compound & space group & case & theory & remark & result & measured \\
\hline
(0 0 1)-oriented Ba$_{2}$MgAl$_{7}$ surface & C222 & - & r²SCAN+rVV10 & - & surface formation energy 1.02 J m-2 & - \\
Sr5InAl5 & P-6m2 & - & r2SCAN meta-GGA & - & net spin moment 0.00 μ_B/atom & - \\
Y$_{20}$MnSi$_{11}$ & Amm2 & - & DFT-LDA & - & max. atomic moment 1.72 Bohr magnetons; volume magnetization μ$_{0M}$ 0.00 T; modulus of the electron spin polarization P(E$_{F}$) 0.00 %; energy of the lowest non-ferromagnetic order relative to the ferromagnetic state -5 meV per magnetic atom & - \\
ordered Ba$_{0.9375}$Sr$_{0.0625}$Zr$_{0.75}$Ti$_{0.25}$O$_{3}$ & Cm & - & r²SCANh & - & bandgap calculated with spin–orbit coupling (SOC) 4.07 eV; density 6.13 g/cm3; formation energy ΔE$_{cp}$ relative to the most competing phases 15 meV atom⁻¹ & - \\
Si$_{3}$As$_{4}$ & P$\bar{4}$3m & - & G0W0 with spin-orbit coupling & - & theoretical E$_{g}$ 1.12 eV & - \\
beta-CaP$_{2}$O$_{6}$ & - & - & r2SCAN meta-GGA & - & density 2.86 g/cm3; formation energy ΔE$_{cp}$ relative to the most competing phases -12 meV atom⁻¹; crystal binding energy relative to isolated atoms 5.60 eV per atom & density 2.872 g/cm³ (monoclinic, crystalline polyphosphate fibre) \\
Ag8Hg4NiGe3O16 & P1 & (011) surface & r2SCAN meta-GGA & may be polar & surface formation energy 0.47 J m-2 & - \\
ThPt$_{2}$Al$_{2}$ & P4/nmm & - & r2SCAN meta-GGA & - & V/N 18.9 Å³ per atom & - \\
ordered Cd$_{0.25}$Zn$_{0.75}$Te & P$\bar{4}$3m & Ne interstitial & r²SCAN+rVV10 & - & binding energy for single-Ne insertion -0.70 eV; lattice volume expansion due to a single neon interstitial 9.4 Å^3; change in the cell's net magnetic moment due to a single neon interstitial 0.00 Bohr magnetons & - \\
K$_{16}$Na$_{16}$(TeSO$_{2}$)(TeO$_{3}$)$_{15}$ & P1 & - & r2SCAN meta-GGA & - & density 3.47 g/cm3; formation energy ΔE$_{cp}$ relative to the most competing phases 65 meV atom⁻¹; crystal binding energy relative to isolated atoms 3.70 eV per atom & - \\
ErPt$_{7}$ & Fm$\bar{3}$m & - & r2SCAN meta-GGA & 4f moments left out & net spin moment 0.00 μ_B/atom & - \\
Mg$_{3}$TeO$_{6}$ & R$\bar{3}$ & gap: HSE06, wavelength: 589, thickness: 500 & r²SCAN with independent particles and HSE06's gap, where absorption reaches 1 per μm & by direct transitions alone, 0.45 eV above the indirect gap & E(α = 1 μm⁻¹) 5.63 eV & - \\